Nb$_5$Ta$_3$P$_8$ [Cm] was studied in rMS-RPBEl, where its near-Fermi-level density of states (DOS, window half-width ≈ 0.4 eV) equals 0.206 states/eV per atom.